Crystal; Space group; System; Method; Result
NiI2; -; isolated sheet; PBE; magnetic moment 0.7 μB/atom
AlTaO4; I-4m2; -; PBE; bulk modulus K 180 GPa